First-principles data

CaGe3Ni in Cmmm by r²SCAN -> colour CIELAB (L*) 73, colour CIELAB (a*) 0.00, colour CIELAB (b*) -2, colour CIELAB (C*) 2
Ir5Ti4Y in P4/mmm by r²SCAN -> colour CIELAB (L*) 75, colour CIELAB (a*) 2, colour CIELAB (b*) -2, colour CIELAB (C*) 3